Crystal  Case  Theory  Remark  Result
amorphous SiO2 surface carrying 4.1 × 10¹⁴ OH/cm²  band of the Si-O stretch of OH bonded to Si (mixed with the motion of the slab's own bonds; the lower in wavenumber of 2 such; one mode per cell) at the reacting site before the step O-H* + O-MoOCl3* → (O)2MoOCl2* + HCl (earlier: MoOCl4 binds at O-H and loses Cl as HCl), cell area 1.5 nm²  GGA-PBEsol  not checked against measurements; one small patch, and a learned potential made the glass; rough, from few k-points  infrared intensity (per cell, summed over both in-plane directions) 310 km/mol
hydroxylated α-Al2O3(0001), with 15.3 bridging OH per nm²  band of the bend of OH bonded to three Al (the lower in wavenumber of 2 such; one mode per cell) at the reacting site after the step O-SiMe3* + Al2Me6 → O-Al2Me5* + SiMe4 (earlier: SiMe3(NMe2) binds at O-H and loses NMe2 as HNMe2), 1.4 nm² cell  rev-vdW-DF2  not checked against measurements; the product may have lower forms; less sure, as it couples to atoms that were held  infrared intensity (per cell, field normal to the surface) 20 km/mol
(110)-oriented silicon with hydrogen surface termination outside the reaction site  band of the Si-H stretch of SiH2 bonded to Cl and Ge (the higher in wavenumber of 2 such; one mode per cell) at the reacting site after the step SiH2Cl2(g) → SiH2Cl* + Cl* (at two bonded surface atoms (bare Si and bare Ge)), cell area 1.3 nm²  GGA-PBEsol  not checked against measurements; the product may have lower forms  infrared intensity (per cell, field normal to the surface) 0.8 km/mol
clean Mo(110)  band of the C-H stretch of CH3 bonded to three Mo (the highest in wavenumber of 3 such; one mode per cell) at the reacting site after the step InMe3 → InMe2* + Me*, cell area 1.1 nm²  r²SCAN+rVV10  not checked against measurements; the product may have lower forms  infrared intensity (per cell, field normal to the surface) 0.3 km/mol
bare Ir(111)  band of the skeletal bend at CH bonded to two C and Ir (mixed with the bend of CH bonded to two C and Ir; skeletal bend at Ir bonded to two C and 9 Ir; the highest in wavenumber of 4 such; 2 modes per cell) at the reacting site after the step RuCp2 → Ru(C5H5)* + C5H5*, 1.0 nm² cell  r²SCAN+rVV10  not checked against measurements; the product may have lower forms  infrared intensity (per cell, field normal to the surface) 0.0 km/mol
(0001)-oriented β-Si3N4 with 6.0 NH2 and 6.0 NH surface species per nm²  band of the C-H stretch of CH2 bonded to C and N (mixed with the symmetric C-H stretch of CH3 bonded to N; the lower in wavenumber of 2 such; 2 modes per cell) at the reacting site before the step N-Hf(NH2)(NEtMe)2* + NH3 → N-Hf(NH2)2(NEtMe)* + HNEtMe (earlier: Hf(NEtMe)4 binds at N-H and loses NEtMe as HNEtMe, then NH3 replaces the grafted group's NEtMe with NH2, releasing HNEtMe), cell area 1.5 nm²  GGA-PBEsol  not checked against measurements  infrared intensity (per cell, field normal to the surface) 13 km/mol
AlN(10-10) surface with each top-layer Al capped by one NH2 and each top-layer N by one H  band of the wag of NH2 bonded to Al (mixed with the bend of NH bonded to Al and Mo; the lower in wavenumber of 2 such; one mode per cell) at the reacting site after the step N-H* + MoO2Cl2 → N-MoO2Cl* + HCl, cell area 0.9 nm²  GGA-PBEsol  not checked against measurements; the product may have lower forms; less sure, as it couples to atoms that were held  infrared intensity (per cell, field normal to the surface) 0.1 km/mol
adsorbate-free hexagonal La2O3(0001)  band of the symmetric Mo-O stretch of O bonded to La and Mo (one mode per cell) at the reacting site after the step MoO2Cl2 → MoO2Cl* + Cl*, cell area 1.2 nm²  rev-vdW-DF2  not checked against measurements; the product may have lower forms  infrared intensity (per cell, field normal to the surface) 64 km/mol
4H-SiC(0001) with each surface Si atom singly terminated by hydrogen  band of the antisymmetric C-H stretch of CH3 bonded to N (the highest in wavenumber of 3 such; 3 modes per cell) at the reacting site after the step Si-H* + Hf(NMe2)4 → Si-Hf(NMe2)3* + HNMe2, cell area 1.0 nm²  GGA-PBEsol  not checked against measurements; the product may have lower forms; rough, from few k-points  infrared intensity (per cell, summed over both in-plane directions) 30 km/mol
zinc-blende ZnS(110) with 1 ML of H2S (one per surface Zn), one-third dissociated into SH and H  band of the S-H stretch of hydrogen-bonded SH2 bonded to Zn (one mode per cell) at the reacting site after the step S-H* + HfCl4 → S-HfCl3* + HCl, cell area 1.2 nm²  GGA-PBEsol  not checked against measurements; the product may have lower forms  infrared intensity (per cell, field normal to the surface) 37 km/mol
amorphous HfO2 surface carrying 6.7 × 10¹⁴ OH/cm²  band of the antisymmetric Hf-O stretch of OH bonded to two Hf (mixed with the Hf-O stretch of O bonded to two Hf; the lower in wavenumber of 2 such; 2 modes per cell) at the reacting site after the step O-HfCl3* + H2O → O-HfCl2(OH)* + HCl (earlier: HfCl4 binds at O-H and loses Cl as HCl), cell area 1.2 nm²  GGA-PBEsol  not checked against measurements; one small patch, and a learned potential made the glass; the product may have lower forms; less sure, as it couples to atoms that were held  infrared intensity (per cell, field normal to the surface) 2.5 km/mol
clean W(110)  band of the Mo-Cl stretch of Cl bonded to Mo (one mode per cell) at the reacting site before the step MoO2Cl* → MoO2* + Cl* (earlier: MoO2Cl2 dissociates at its bond to Cl), cell area 1.1 nm²  r²SCAN+rVV10  not checked against measurements; other bonds also changed, which the equation doesn't show  infrared intensity (per cell, field normal to the surface) 35 km/mol
amorphous InGaZnO4 surface carrying 6.9 × 10¹⁴ OH/cm²  band of the Ga-O stretch of OH bonded to Ga (2 modes per cell) at the reacting site after the step O-GaMe2* + H2O → O-GaMe(OH)* + CH4 (earlier: GaMe3 binds at O-H and loses Me as CH4), cell area 1.2 nm²  GGA-PBEsol  not checked against measurements; one small patch, and a learned potential made the glass; the product may have lower forms; rough, from few k-points  infrared intensity (per cell, summed over both in-plane directions) 330 km/mol
hydrogen-covered (100) face of Si0.5Ge0.5 (2×1 phase, one H bound to each dimer atom)  band of the symmetric C-H stretch of CH3 bonded to N (2 modes per cell) at the reacting site after the step Si-H* + Hf(NEtMe)4 → Si-Hf(NEtMe)3* + HNEtMe, cell area 1.2 nm²  GGA-PBEsol  not checked against measurements; one random arrangement of the alloy; the product may have lower forms; rough, from few k-points  infrared intensity (per cell, summed over both in-plane directions) 61 km/mol
GaN(10-10) surface with each top-layer Ga capped by one NH2 and each top-layer N by one H  band of the rock of CH3 bonded to Si (mixed with the antisymmetric Si-C stretch of CH3 bonded to Si; the 2nd highest in wavenumber of 3 such; 2 modes per cell) at the reacting site after the step N-H* + SiMe3(NMe2) → N-SiMe3* + HNMe2, cell area 1.0 nm²  GGA-PBEsol  not checked against measurements; another conformer than in r2SCAN+rVV10; the product may have lower forms  infrared intensity (per cell, field normal to the surface) 3.4 km/mol
clean Rh(111)  band of the bend of CH bonded to two C and Rh (the 2nd highest in wavenumber of 6 such; one mode per cell) at the reacting site before the step C5H5* + H* → CpH (earlier: CpH dissociates at a bond to H), cell area 1.0 nm²  GGA-PBEsol  not checked against measurements  infrared intensity (per cell, field normal to the surface) 0.0 km/mol
Ge(100)-(2×1), with one H on each dimer atom  band of the skeletal bend at N bonded to two C and Ge (mixed with the skeletal bend at Ge bonded to three Ge and N; the higher in wavenumber of 2 such; one mode per cell) at the reacting site after the step Ge-H* + Hf(NEtMe)4 → Ge-NEtMe* + HfH(NEtMe)3, 1.3 nm² cell  GGA-PBEsol  not checked against measurements; the product may have lower forms  infrared intensity (per cell, field normal to the surface) 0.0 km/mol
Ru(0001) + 1/4 ML O (hcp hollows, 2×2)  band of the Ru-C stretch of CH bonded to two C and Ru (mixed with the skeletal bend at CH bonded to two C and Ru; one mode per cell) at the reacting site after the step RuCp2 → Ru(C5H5)* + C5H5*, cell area 1.0 nm²  r²SCAN+rVV10  not checked against measurements; the product may have lower forms  infrared intensity (per cell, field normal to the surface) 0.0 km/mol